monolayer α-In2Se3, biaxially strained by -1%, homogeneous polarization reversal with the lattice clamped
functional: DFT (r2SCAN)
remark: not checked against measurements
switching barrier: 45.09 meV per 5-atom cell

Ga2S3 analogue of monolayer α-In2Se3, biaxially strained by +4%, homogeneous polarization reversal with the lattice clamped
functional: DFT (r2SCAN)
remark: not checked against measurements
switching barrier: 14.71 meV per 5-atom cell